ZnAgTi2(110) surface in P4/mmm, 6.0 Å film
functional: DFT (LDA)
density of states within about 0.2 eV of the Fermi level: 1.354 states/eV per atom
largest spin moment on one atom: 0.000 μB